Computed values

Formula, Case, Functional, Remark, Quadrupole coupling C_Q of ¹⁷O [MHz]
a-InGaZnO₄ cooled at a rate of 270 × 10¹² K/s, "O atom (bonded to 1 Ga and 2 Zn; 1.99 Å from the defect) at an O vacancy holding two H (charge +2; as one H on metal and a hydroxyl; the missing O was bonded to 2 In, 1 Ga and 1 Zn; nearest metals Ga at 1.7 Å, Zn at 2.2 Å, In at 2.3 Å, In at 2.3 Å and In at 3.7 Å)", LAK on r2SCAN geometries, such values missed their lab check; a learned potential made the glass, 4.28